1. SnPbGe4Si10 (space group Amm2), +1.5% biaxial strain in the (010) plane: GGA-PBEsol E(ε) − E(0) 5.137 meV atom⁻¹, average in-plane normal stress (+ tensile, − compressive) 2.465 GPa
2. C4H5N3O5 (space group No. 2), (001) biaxial strain, ε_∥ = +1.5%, ε_⊥ = 0: r²SCAN+D3(BJ) E(ε) − E(0) 0.713 meV atom⁻¹, average in-plane normal stress (+ tensile, − compressive) 0.777 GPa
3. TaMnCoAl (space group No. 216), ε_biax = +1.6% in the (110) plane: PET-OMat-S+D3(BJ) (machine-learned potential) E(ε) − E(0) 8.707 meV atom⁻¹, average in-plane normal stress (+ tensile, − compressive) 6.605 GPa
4. Co3Ni (space group No. 139), +2% [110] uniaxial strain, lateral dimensions fixed: SevenNet-0 (machine-learned potential) E(ε) − E(0) 3.521 meV atom⁻¹, uniaxial stress (tension positive) 5.237 GPa
5. PdNi2In (space group No. 123), ε_biax = +2% in the (001) plane: CHGNet 0.3.0 (machine-learned potential) E(ε) − E(0) 2.986 meV atom⁻¹, average in-plane normal stress (+ tensile, − compressive) 1.566 GPa
6. BaCr2O5 (space group No. 59), +3% axial strain in the [001] direction: GGA-PBEsol E(ε) − E(0) 1.485 meV atom⁻¹, uniaxial stress (tension positive) 1.192 GPa
7. W3Au (space group No. 223), +1.6% axial strain in the [111] direction: GGA-PBEsol E(ε) − E(0) 1.454 meV atom⁻¹, uniaxial stress (tension positive) 2.153 GPa
8. WMo2S2Te4 (space group P3m1), -1% uniaxial strain along [11-20]: r²SCAN+D3(BJ) E(ε) − E(0) 1.221 meV atom⁻¹, uniaxial stress (tension positive) -1.582 GPa
9. ordered Bi2Se1.5Te1.5 (space group No. 160), +1.6% axial strain in the [11-20] direction: r²SCAN+D3(BJ) E(ε) − E(0) 1.462 meV atom⁻¹, uniaxial stress (tension positive) 0.927 GPa
10. Mn2CoAl3 (space group No. 123), (001) biaxial strain, ε_∥ = +3%, ε_⊥ = 0: PET-OMat-S (machine-learned potential) E(ε) − E(0) 24.47 meV atom⁻¹, average in-plane normal stress (+ tensile, − compressive) 9.282 GPa
11. Fe4CoIn2 (space group No. 166), -0.75% axial strain in the [0001] direction: PET-OMat-S (machine-learned potential) E(ε) − E(0) 0.454 meV atom⁻¹, uniaxial stress (tension positive) -1.417 GPa
12. WAu5 (space group No. 189), ε_biax = +2.4% in the (0001) plane: GGA-PBEsol (remark: doubtful: two programs disagree under PBEsol) E(ε) − E(0) 16.87 meV atom⁻¹
13. PtZr3S6Se2 (space group R-3m), +0.8% uniaxial strain along [0001]: r²SCAN E(ε) − E(0) 0.301 meV atom⁻¹, uniaxial stress (tension positive) 0.576 GPa
14. CdIn4P4S (space group No. 160), ε_biax = -1% in the (0001) plane: PET-OMat-S (machine-learned potential) E(ε) − E(0) 2.104 meV atom⁻¹, average in-plane normal stress (+ tensile, − compressive) -1.265 GPa
15. MgZrCo2 (space group No. 225), (110) biaxial strain, ε_∥ = +4.5%, ε_⊥ = 0: r²SCAN (remark: doubtful) E(ε) − E(0) 54.15 meV atom⁻¹
16. CoPSe (space group P21/c), +1.2% biaxial strain in the (100) plane: PET-OMat-S (machine-learned potential) E(ε) − E(0) 4.415 meV atom⁻¹, average in-plane normal stress (+ tensile, − compressive) 3.826 GPa
17. Sr2Cu2O5 (space group No. 55), +2.4% [100] uniaxial strain, lateral dimensions fixed: HSEsol E(ε) − E(0) 3.682 meV atom⁻¹, uniaxial stress (tension positive) 4.009 GPa
18. ordered Hf0.5Zr0.25Ti0.25N (space group No. 12), +2% axial strain in the [100] direction: MACE-MPA-0 (machine-learned potential) E(ε) − E(0) 4.292 meV atom⁻¹, uniaxial stress (tension positive) 6.068 GPa
19. Au2CdGeS4 (space group No. 31), ε_biax = +0.8% in the (100) plane: PET-OMat-S (machine-learned potential) E(ε) − E(0) 0.203 meV atom⁻¹, average in-plane normal stress (+ tensile, − compressive) 0.174 GPa
20. BiTiF6 (space group R-3), +1.5% uniaxial strain along [0001]: PET-OMat-S (machine-learned potential) (remark: doubtful: it relaxed to a cell whose proportions differ from the given one's by over 8%) E(ε) − E(0) 0.311 meV atom⁻¹, uniaxial stress (tension positive) 0.353 GPa
21. chalcopyrite copper indium selenide, sheared by +1.8% between the [001] and [100] axes: GAM E(ε) − E(0) 0.770 meV atom⁻¹, shearing stress 0.499 GPa
22. ordered AlP0.25As0.25Sb0.5 (space group No. 8), +3% [001] uniaxial strain, lateral dimensions fixed: r²SCAN E(ε) − E(0) 8.690 meV atom⁻¹, uniaxial stress (tension positive) 3.599 GPa
23. CdAs2 (space group I4122), -0.8% biaxial strain in the (100) plane: PET-OMAD-S (machine-learned potential) E(ε) − E(0) 0.469 meV atom⁻¹, average in-plane normal stress (+ tensile, − compressive) -0.377 GPa
24. Ge2MnTe4 (space group No. 166), ε_biax = +1.5% in the (0001) plane: rev-vdW-DF2 (remark: doubtful) E(ε) − E(0) 2.623 meV atom⁻¹